First-principles data

At the r²SCAN level, N at the Cu(111)/N-terminated TiN(111) coincidence interface (one solute per 0.66 nm² of interface, lattice-matched at 4:3 surface cells with a 30° twist, mismatch strain of -2.4% and -2.4% taken up by TiN) (remark: this method missed its lab check; an idealized interface, with no sites tried inside the TiN) shows a free-surface minus interface segregation energy per solute atom (Rice-Wang, negative = embrittling), with the solute on the Cu fracture surface of -0.63 eV and a segregation-induced change in ideal work of fracture per unit area, solute ending up on the Cu fracture surface of -0.15 J/m^2.
According to PBEsol, substitutional S on Si sites at the (131) twin boundary of C54-TiSi2 (A = 0.73 nm² per solute, unit cell set with c > b > a) (remark: not checked against measurements) has a ΔW_sep per solute atom (Rice-Wang), solute at the most stable site of either fracture surface, negative for embrittlement of -0.66 eV.
At the PBEsol level, Mn at the Σ5 (001) twist grain boundary in fcc Ir (one solute atom per 0.74 nm²) (remark: only its sign in r2SCAN was checked against measurements) shows a change in Griffith work of interfacial separation per solute atom (Rice-Wang, negative if embrittling), solute kept at the site where cleavage finds it of -0.02 eV.
According to r²SCAN, Ru at the Σ7 (321)[-111] symmetric tilt grain boundary in bcc Mo (one solute atom per 0.93 nm²) (remark: only its sign was checked against measurements) has a ΔW_sep per solute atom (Rice-Wang), solute at the most stable site of either fracture surface, negative for embrittlement of 0.09 eV and a segregation-induced change in ideal work of fracture per unit area, solute at its most stable site on either fracture surface of 0.02 J/m^2.
At the r²SCAN level, interstitial B at the Σ7 (321)[-111] symmetric tilt grain boundary in CsCl-type NiAl (one impurity atom per 0.92 nm²) (remark: not checked against measurements) shows a ΔW_sep per solute atom (Rice-Wang), solute at the most stable site of either fracture surface, negative for embrittlement of 0.42 eV, a segregation-induced change in ideal work of fracture per unit area, solute at its most stable site on either fracture surface of 0.07 J/m^2 and a free surface segregation energy E_seg (bulk NiAl interstitial reference, solute in its lowest-energy site on either fracture surface, exothermic negative) of -2.38 eV.
According to r²SCAN, N at the coincidence interface of Ir(111) with β-Si3N4(0001) (one solute atom per 1.60 nm², matched at 25:3 surface cells, rotated by 30°, Si3N4 strained by 3.2% and 3.2%) (remark: this method missed its lab check; an idealized interface, with no sites tried inside the Si3N4; includes a transfer of charge that parted faces wouldn't have) has a change in Griffith work of interfacial separation per solute atom (Rice-Wang, negative if embrittling), solute on the Si3N4 fracture surface of 1.22 eV and a shift in the work of separation per unit interface area due to segregation, for cleavage leaving the solute on Si3N4 of 0.12 J/m^2.
According to PBEsol, interstitial H at the coincidence interface of tetragonal MoSi2(110) with TiN(001) (one solute per 1.06 nm² of interface, lattice-matched at 6:12 surface cells with a 1.7° twist, mismatch strain of 2.7% and -3.8% taken up by TiN) (remark: the same calculation in r2SCAN missed its lab check; an idealized interface, with no sites tried inside the TiN) has a change in Griffith work of interfacial separation per solute atom (Rice-Wang, negative if embrittling), solute on the TiN fracture surface of 0.40 eV.
At the PBEsol level, fluorine at the coincidence-lattice interface of rhodium (111) with the tantalum-terminated (0001) face of WC-type TaN (one solute per 1.00 nm² of interface, lattice-matched at 16:13 surface cells with a 13.9° twist, mismatch strain of 1.5% and 1.5% taken up by TaN) (remark: the same calculation in r2SCAN missed its lab check; an idealized interface, with no sites tried inside the TaN; the conductor would break within itself first) shows a free-surface minus interface segregation energy per solute atom (Rice-Wang, negative = embrittling), with the solute on the Rh fracture surface of -1.06 eV.
According to RPBE, Al at the coincidence boundary between Cu (111) and Ru (0001) (areal solute density 1/0.72 nm⁻², commensurate 13:12 surface cells, θ = 16.1°, ε(Ru) = -2.7%, -2.7%) (remark: the same calculation in r2SCAN missed its lab check; an idealized interface, with no sites tried inside the Ru; the conductor would break within itself first) has a free-surface minus interface segregation energy per solute atom (Rice-Wang, negative = embrittling), with the solute on the Cu fracture surface of 0.35 eV.
According to r²SCAN, Ti at the Cu Σ3 (112)[1-10] symmetric tilt GB (fcc) (one impurity atom per 0.63 nm²) (remark: only its sign was checked against measurements) has a change in Griffith work of interfacial separation per solute atom (Rice-Wang, negative if embrittling), solute kept at the site where cleavage finds it of 0.32 eV and a solute-induced change in work of separation, without solute migration to a more stable surface site of 0.08 J/m^2.
At the r²SCAN level, Bi segregant at the O-terminated Cu(111)/α-Al2O3(0001) coincidence interface (one solute per 0.72 nm² of interface, lattice-matched at 13:4 surface cells with a 13.9° twist, mismatch strain of -4.2% and -4.2% taken up by Al2O3) (remark: this method missed its lab check; an idealized interface, with no sites tried inside the Al2O3; the host has moments that may be an artifact; the fracture surfaces are metastable; the conductor would break within itself first; the bare oxygen-rich face may have a lower form) shows a free-surface minus interface segregation energy per solute atom (Rice-Wang, negative = embrittling), with the solute on the Cu fracture surface of -1.97 eV and a segregation-induced change in ideal work of fracture per unit area, solute ending up on the Cu fracture surface of -0.44 J/m^2.
At the r²SCAN level, zinc at the coincidence-lattice interface of copper (111) with the nitrogen-terminated (0001) face of WC-type TaN (one solute per 0.66 nm² of interface, lattice-matched at 4:3 surface cells with a 30° twist, mismatch strain of -0.6% and -0.6% taken up by TaN) (remark: this method missed its lab check; an idealized interface, with no sites tried inside the TaN; the fracture surfaces are metastable) shows a free-surface minus interface segregation energy per solute atom (Rice-Wang, negative = embrittling), with the solute on the Cu fracture surface of -0.20 eV and a segregation-induced change in ideal work of fracture per unit area, solute ending up on the Cu fracture surface of -0.05 J/m^2.
At the r²SCAN level, Ag substituting for Al at the Σ3 (112)[1-10] symmetric tilt grain boundary in CsCl-type RuAl (one solute atom per 0.87 nm²) (remark: not checked against measurements; a lower, rearranged form isn't counted; the host has moments that may be an artifact) shows a ΔW_sep per solute atom (Rice-Wang), solute at the most stable site of either fracture surface, negative for embrittlement of -1.17 eV, a segregation-induced change in ideal work of fracture per unit area, solute at its most stable site on either fracture surface of -0.21 J/m^2 and a free-surface segregation energy ΔE_seg^FS in RuAl, relative to the solute on a substitutional bulk site, for the most stable site on either fracture surface (negative = segregation favored) of -1.80 eV.
According to RPBE, Cu at the coincidence interface of Ru(0001) with Ti-terminated TiN(111) (one solute atom per 1.01 nm², matched at 16:13 surface cells, rotated by 13.9°, TiN strained by 0.3% and 0.3%) (remark: the same calculation in r2SCAN missed its lab check; an idealized interface, with no sites tried inside the TiN; the conductor would break within itself first) has a free-surface minus interface segregation energy per solute atom (Rice-Wang, negative = embrittling), with the solute on the Ru fracture surface of -0.26 eV.
At the r²SCAN level, interstitial H at the coincidence interface of NiAl(110) with bcc Ta(110) (areal solute density 1/0.70 nm⁻², commensurate 2:3 surface cells, θ = 0°, ε(Ta) = 0.1%, 0.1%) (remark: this method missed its lab check; an idealized interface, with no sites tried inside the Ta; the conductor would break within itself first) shows a change in Griffith work of interfacial separation per solute atom (Rice-Wang, negative if embrittling), solute on the NiAl fracture surface of -0.09 eV and a shift in the work of separation per unit interface area due to segregation, for cleavage leaving the solute on NiAl of -0.02 J/m^2.
According to PBEsol, As substituting for Si at the coincidence interface of C54 TiSi2(001) with Ti-terminated TiN(111) (one solute atom per 1.38 nm², matched at 7:19 surface cells, rotated by 4.2°, TiN strained by -3.1% and -3.6%, with a the shortest axis and c the longest) (remark: the same calculation in r2SCAN missed its lab check; an idealized interface, with no sites tried inside the TiN; the host has moments that may be an artifact; the interface was relaxed in a higher electronic state; the conductor would break within itself first) has a change in Griffith work of interfacial separation per solute atom (Rice-Wang, negative if embrittling), solute on the TiN fracture surface of -0.76 eV.
At the r²SCAN level, Zn at the coincidence interface of Ru(0001) with bcc Ta(110) (one solute atom per 0.76 nm², matched at 6:5 surface cells, rotated by 19.5°, Ta strained by 0.2% and -1.8%) (remark: this method missed its lab check; an idealized interface, with no sites tried inside the Ta; the conductor would break within itself first) shows a free-surface minus interface segregation energy per solute atom (Rice-Wang, negative = embrittling), with the solute on the Ru fracture surface of -0.92 eV and a segregation-induced change in ideal work of fracture per unit area, solute ending up on the Ru fracture surface of -0.19 J/m^2.
According to PBEsol, Ge at the (10-11)[1-210] symmetric tilt grain boundary of hcp Ru (one impurity atom per 0.66 nm²) (remark: only its sign in r2SCAN was checked against measurements) has a ΔW_sep per solute atom (Rice-Wang), solute at the most stable site of either fracture surface, negative for embrittlement of -1.34 eV.
At the RPBE level, P replacing Ru at the coincidence heterointerface of RuAl(110) and the Ta-terminated (0001) face of WC-prototype TaN (one solute per 1.51 nm² of interface, lattice-matched at 6:10 surface cells with a 24.7° twist, mismatch strain of 1.6% and -0.5% taken up by TaN) (remark: the same calculation in r2SCAN missed its lab check; an idealized interface, with no sites tried inside the TaN; a lower, rearranged form isn't counted; the conductor would break within itself first) shows a change in Griffith work of interfacial separation per solute atom (Rice-Wang, negative if embrittling), solute on the RuAl fracture surface of -0.96 eV.
According to r²SCAN, P at the coincidence interface of Ru(0001) with β-Si3N4(0001) (one solute per 1.58 nm² of interface, lattice-matched at 25:3 surface cells with a 30° twist, mismatch strain of 2.6% and 2.6% taken up by Si3N4) (remark: this method missed its lab check; an idealized interface, with no sites tried inside the Si3N4; includes a transfer of charge that parted faces wouldn't have) has a change in Griffith work of interfacial separation per solute atom (Rice-Wang, negative if embrittling), solute on the Si3N4 fracture surface of 1.37 eV and a shift in the work of separation per unit interface area due to segregation, for cleavage leaving the solute on Si3N4 of 0.14 J/m^2.
According to PBEsol, interfacial C at coincident Mo(110)/TiN(001) (one solute per 0.84 nm² of interface, lattice-matched at 12:10 surface cells with a 26.2° twist, mismatch strain of -1.9% and -4.1% taken up by TiN) (remark: the same calculation in r2SCAN missed its lab check; an idealized interface, with no sites tried inside the TiN; the fracture surfaces are metastable) has a change in Griffith work of interfacial separation per solute atom (Rice-Wang, negative if embrittling), solute on the TiN fracture surface of 3.74 eV.
At the r²SCAN level, P substituting for Si at the coincidence interface of Si-terminated CoSi2(111) with N-terminated WC-type TaN(0001) (one solute atom per 0.86 nm², matched at 7:12 surface cells, rotated by 10.9°, TaN strained by -2.2% and -2.2%) (remark: this method missed its lab check; an idealized interface, with no sites tried inside the TaN; a lower structure may exist; the clean interface may be only metastable; the conductor would break within itself first; the fracture surfaces are metastable) shows a change in Griffith work of interfacial separation per solute atom (Rice-Wang, negative if embrittling), solute on the CoSi2 fracture surface of -0.64 eV and a shift in the work of separation per unit interface area due to segregation, for cleavage leaving the solute on CoSi2 of -0.12 J/m^2.
According to PBEsol, interstitial B at the (211) twin boundary in θ-CuAl2 (one impurity atom per 0.74 nm²) (remark: not checked against measurements) has a ΔW_sep per solute atom (Rice-Wang), solute at the most stable site of either fracture surface, negative for embrittlement of 0.29 eV.
According to r2SCAN+rVV10, H at the CSL interface of Ru(0001) with two graphene layers (one solute atom per 0.82 nm², matched at 13:16 surface cells, rotated by 13.9°, graphene strained by -1% and -1%) (remark: the same calculation in r2SCAN missed its lab check; an idealized interface, with no sites tried inside the graphene) has a W_sep(with solute) − W_sep(clean) per solute atom (Rice-Wang, solute on the graphene fracture surface) of 1.72 eV and a change in the work of separation per area (solute on the graphene fracture surface) of 0.34 J/m².